melt-quenched amorphous InGaZnO₄ (quench rate 3 K/ps), O atom (bonded to 1 Ga and 2 Zn; 3.01 Å from the defect) at interstitial H (charge -1; as H on metal; nearest metals Ga at 1.6 Å, In at 2.1 Å, Zn at 2.6 Å, Zn at 3.2 Å and Zn at 3.3 Å) by DFT (r2SCAN) (remark: such values missed their lab check; a learned potential made the glass; usually not the lowest form at this charge; includes a lasting rearrangement of the glass) → ¹⁷O quadrupolar coupling constant C_Q 5.19 MHz, asymmetry parameter of the nuclear quadrupole interaction 0.32